Calculated properties

With r²SCAN, we obtain for GaInAgLa (space group #216) a formation energy from the elements of -0.4 eV per atom.